First-principles data

Task: estimate the transition-state theory with Eckart tunneling on ωB97M-V//ωB97X-D3(BJ) result for the gas-phase ligand exchange Co(tmeda)Cl2 + SiH2I2 → Co(tmeda)ClI + SiH2ClI (tmeda: tetramethylethylenediamine) (remark: not checked against measurements).
Answer: log10(k∞/cm³ molecule⁻¹ s⁻¹) at 100 °C -22.9, log10(k∞/cm³ molecule⁻¹ s⁻¹) at 200 °C -21.5, log10(k∞/cm³ molecule⁻¹ s⁻¹) at 300 °C -20.6 and log10(k∞/cm³ molecule⁻¹ s⁻¹) at 400 °C -20.0

Q: What does transition-state theory with Eckart tunneling on r2SCAN-D4//ωB97X-D3(BJ) give for Ir(Me-amd)(CO)2(g) + O(g) → Ir(CH3NC(CH3)NCH2)(CO)2(g) + OH(g) (Me-amd: N,N'-dimethylacetamidinate) (remark: not checked against measurements; in ωB97M-V at 300 °C it's limited by collisions, so only an upper bound; overstated, as the saddle lies below the reactants; the pair may be trapped as a complex)?
A: The log10(k∞/cm³ molecule⁻¹ s⁻¹) at 100 °C is -9.2, the log10(k∞/cm³ molecule⁻¹ s⁻¹) at 200 °C is -9.2, the log10(k∞/cm³ molecule⁻¹ s⁻¹) at 300 °C is -9.2 and the log10(k∞/cm³ molecule⁻¹ s⁻¹) at 400 °C is -9.1.

Q: What does transition-state theory with Eckart tunneling on PBE0-D3(BJ)//ωB97X-D3(BJ) give for the reaction of BCl(NH2)2 with NH3 to form B(NH2)3 and HCl in the gas phase (remark: the same calculation in ωB97M-V missed its lab check on rates)?
A: The log10(k∞/cm³ molecule⁻¹ s⁻¹) at 100 °C is -18.9, the log10(k∞/cm³ molecule⁻¹ s⁻¹) at 200 °C is -17.7, the log10(k∞/cm³ molecule⁻¹ s⁻¹) at 300 °C is -16.9 and the log10(k∞/cm³ molecule⁻¹ s⁻¹) at 400 °C is -16.4.

Q: What does transition-state theory with Eckart tunneling on r2SCAN-D4//ωB97X-D3(BJ) give for the gas-phase oxygen transfer Cu(acac) + N2O → CuO(acac) + N2 (acac: acetylacetonate) (remark: the same calculation in ωB97M-V missed its lab check on rates; needs a change of spin, so may be far slower; a path in another spin may be far faster; a far lower saddle may exist)?
A: The triplet-channel log₁₀[k∞(100 °C)/(cm³ molecule⁻¹ s⁻¹)] is -22.9, the triplet-channel log₁₀[k∞(200 °C)/(cm³ molecule⁻¹ s⁻¹)] is -20.9, the triplet-channel log₁₀[k∞(300 °C)/(cm³ molecule⁻¹ s⁻¹)] is -19.5 and the triplet-channel log₁₀[k∞(400 °C)/(cm³ molecule⁻¹ s⁻¹)] is -18.6.

Q: What does transition-state theory with Eckart tunneling on PBE0-D3(BJ)//ωB97X-D3(BJ) give for the gas-phase addition of N2H4 to MoOCl3 to form Mo(NH2NH)(OH)Cl3 (remark: not checked against measurements; may be far slower at low pressure; the pair may be trapped as a complex)?
A: The log10(k∞/cm³ molecule⁻¹ s⁻¹) at 100 °C is -19.5, the log10(k∞/cm³ molecule⁻¹ s⁻¹) at 200 °C is -18.8, the log10(k∞/cm³ molecule⁻¹ s⁻¹) at 300 °C is -18.2 and the log10(k∞/cm³ molecule⁻¹ s⁻¹) at 400 °C is -17.8.

Task: estimate the transition-state theory with Eckart tunneling on PW6B95-D3(BJ)//ωB97X-D3(BJ) result for the gas-phase ligand exchange Ti(CH3)Cl3 + Al(N(CH3)2)3 → Ti(N(CH3)2)Cl3 + Al(N(CH3)2)2(CH3) (remark: not checked against measurements; overstated, as the saddle lies below the reactants; the pair may be trapped as a complex).
Answer: log10(k∞/cm³ molecule⁻¹ s⁻¹) at 100 °C -14.3, log10(k∞/cm³ molecule⁻¹ s⁻¹) at 200 °C -14.9, log10(k∞/cm³ molecule⁻¹ s⁻¹) at 300 °C -15.3 and log10(k∞/cm³ molecule⁻¹ s⁻¹) at 400 °C -15.5

Q: What does transition-state theory with Eckart tunneling on ωB97M-V//ωB97X-D3(BJ) give for the gas-phase protolysis Ni(CH2CHCH2)Cp + CH3SH → Ni(CH2CHCH2)(CH3S) + CpH (remark: this method missed its lab check on rates; part of the path wasn't followed, so the barrier may be higher)?
A: The log10(k∞/cm³ molecule⁻¹ s⁻¹) at 100 °C is -24.2, the log10(k∞/cm³ molecule⁻¹ s⁻¹) at 200 °C is -22.1, the log10(k∞/cm³ molecule⁻¹ s⁻¹) at 300 °C is -20.8 and the log10(k∞/cm³ molecule⁻¹ s⁻¹) at 400 °C is -19.8.

Q: What does transition-state theory with Eckart tunneling on r2SCAN-D4//ωB97X-D3(BJ) give for the gas-phase ligand exchange Ta(N(CH3)2)5 + AlH(CH3)2 → TaH(N(CH3)2)4 + Al(N(CH3)2)(CH3)2 (remark: not checked against measurements; in ωB97M-V at 300 °C it's limited by collisions, so only an upper bound; overstated, as the saddle lies below the reactants)?
A: The log10(k∞/cm³ molecule⁻¹ s⁻¹) at 100 °C is -9.5, the log10(k∞/cm³ molecule⁻¹ s⁻¹) at 200 °C is -9.5, the log10(k∞/cm³ molecule⁻¹ s⁻¹) at 300 °C is -9.4 and the log10(k∞/cm³ molecule⁻¹ s⁻¹) at 400 °C is -9.4.

Q: What does transition-state theory with Eckart tunneling on PW6B95-D3(BJ)//ωB97X-D3(BJ) give for the gas-phase ligand exchange GaH2(CH3) + SiH4 → GaH3 + SiH3CH3 (remark: not checked against measurements)?
A: The log10(k∞/cm³ molecule⁻¹ s⁻¹) at 100 °C is -28.9, the log10(k∞/cm³ molecule⁻¹ s⁻¹) at 200 °C is -25.6, the log10(k∞/cm³ molecule⁻¹ s⁻¹) at 300 °C is -23.4 and the log10(k∞/cm³ molecule⁻¹ s⁻¹) at 400 °C is -21.9.

Task: estimate the transition-state theory with Eckart tunneling on CCSD(T)//ωB97X-D3(BJ) result for the reaction of GeH2Cl2 with H2 to form GeH3Cl and HCl in the gas phase (remark: the same calculation in ωB97M-V missed its lab check on rates; its basis overbinds saddles with such heavy atoms, so the barrier is probably too low).
Answer: log10(k∞/cm³ molecule⁻¹ s⁻¹) at 100 °C -41.8, log10(k∞/cm³ molecule⁻¹ s⁻¹) at 200 °C -35.5, log10(k∞/cm³ molecule⁻¹ s⁻¹) at 300 °C -31.3 and log10(k∞/cm³ molecule⁻¹ s⁻¹) at 400 °C -28.4

Task: estimate the transition-state theory with Eckart tunneling on r2SCAN-D4//ωB97X-D3(BJ) result for the reaction of SiH3N(CH3)2 with HBr to form SiH2BrN(CH3)2 and H2 in the gas phase (remark: the same calculation in ωB97M-V missed its lab check on rates).
Answer: log10(k∞/cm³ molecule⁻¹ s⁻¹) at 100 °C -25.6, log10(k∞/cm³ molecule⁻¹ s⁻¹) at 200 °C -23.0, log10(k∞/cm³ molecule⁻¹ s⁻¹) at 300 °C -21.3 and log10(k∞/cm³ molecule⁻¹ s⁻¹) at 400 °C -20.1

Task: estimate the transition-state theory with Eckart tunneling on PW6B95-D3(BJ)//ωB97X-D3(BJ) result for the protonolysis reaction PtCl2(CO)2 + (CH3)2NNH2 → Pt(CH3N(CH3)NH)Cl(CO)2 + HCl in the gas phase (remark: the same calculation in ωB97M-V missed its lab check on rates).
Answer: log10(k∞/cm³ molecule⁻¹ s⁻¹) at 100 °C -35.3, log10(k∞/cm³ molecule⁻¹ s⁻¹) at 200 °C -31.2, log10(k∞/cm³ molecule⁻¹ s⁻¹) at 300 °C -28.5 and log10(k∞/cm³ molecule⁻¹ s⁻¹) at 400 °C -26.6